Simulation summary

compound  symmetry  functional  result
Sr2Cu2S3  C2/m  r2SCAN shifted to the HSE06 gap  principal refractive index at 589 nm (axis inclined 45° to c) 2.45; index of refraction at 589 nm along a principal axis tilted 30° from a 2.61; refractive index along the b axis at 589 nm 2.70
F6 Sr1 U1  No. 225  r2SCAN+U shifted to the HSE06 gap  refractive index n (λ → ∞) 1.37; clamped-ion dielectric permittivity ε(∞) 1.88; real part of the complex refractive index at 589 nm 1.38; Abbe number 69; E_onset (direct absorption, α = 1/μm) 6.78 eV; calculated blueshift of the absorption onset from the bandgap 3.15 eV
ordered CaGa0.5Al0.5  No. 63  r²SCAN  Ga 4s electron count per atom (filled states) 1.4; DOS-weighted average of E − EF over occupied Ga 4s states -6.07 eV; Ga 4p electron count per atom (filled states) 3.2; DOS-weighted average of E − EF over occupied Ga 4p states -1.86 eV; Al 3p electron count per atom (filled states) 2.7; DOS-weighted average of E − EF over occupied Al 3p states -2.56 eV
Ag3 As2 Ba1  No. 12  r²SCAN  shear modulus G 24.8 GPa; Young's modulus 65.7 GPa; Poisson's ratio 0.33; D_calc 7.44 g/cm^3; B 62.6 GPa; universal anisotropic index 0.38
Co2 Ni1 Sc3  No. 123  r²SCAN  elastic tensor component C11 198 GPa; elastic tensor component C12 64.3 GPa; elastic tensor component C13 59.2 GPa; elastic tensor component C33 194 GPa; elastic tensor component C44 57.7 GPa; elastic tensor component C66 64.1 GPa
CuGaTeS  I212121  HSE  calculated direct band gap 1.32 eV; calculated band gap with SOC 1.18 eV; calculated min. direct gap (incl. SOC) 1.18 eV
Ge2 Ni5 Rh1  No. 55  r²SCAN  net spin moment 0.17 μ_B/atom
Dy2 Hf1 S5  No. 62  r²SCAN  Dy 5d electron count per atom (filled states) 1.8; Hf 5d electron count per atom (filled states) 2.6; S 3p electron count per atom (filled states) 4.7; occupied S 3p band center relative to the valence band maximum -2.60 eV
Se2S  C2  HSE  calculated direct band gap 2.25 eV; calculated band gap with SOC 2.03 eV
As1 At1 Zn2  No. 122  r2SCAN shifted to the HSE06 gap+SOC  refractive index at 589 nm (E ⊥ c) 3.18; refractive index n in the crystallographic c direction at λ = 589 nm 3.16
Bi2 Li3 Sm1  No. 164  r²SCAN  resistivity × MFP, worst axis 783 ×10⁻¹⁶ Ω m²
ZrMoSi  Pnma  r²SCAN  K0 187 GPa